Computed values

compound & space group & functional & result \\
\hline
HfZr5Zn6 & Cmmm & r²SCAN & real relative permittivity (n² − k²) at 633 nm 8.5; imaginary part of the relative permittivity at 633 nm 29 \\
Cr$_4$O$_7$ & P$\bar{1}$, triclinic & HSE06 & calculated lowest direct bandgap 0.33 eV \\
Y$_3$Mg$_{11}$ & Immm, orthorhombic & r²SCAN & Im ε$_{inter}$ at ħω = 0.5 eV 123; Im ε$_{inter}$ at ħω = 0.75 eV 52; Im ε$_{inter}$ at ħω = 1 eV 25; Im ε$_{inter}$ at ħω = 1.25 eV 18; Im ε$_{inter}$ at ħω = 1.5 eV 16; Im ε$_{inter}$ at ħω = 2 eV 18 \\
Sc3Ru2Ga4 & C2/m & r²SCAN & 3d orbital population per Sc atom (occupied states) 1.8; scandium 3d band centre (filled states only, Fermi level at zero) -2.05 eV; 4d orbital population per Ru atom (occupied states) 7.5; ruthenium 4d band centre (filled states only, Fermi level at zero) -2.09 eV; 4s orbital population per Ga atom (occupied states) 1.1; gallium 4s band centre (filled states only, Fermi level at zero) -6.69 eV \\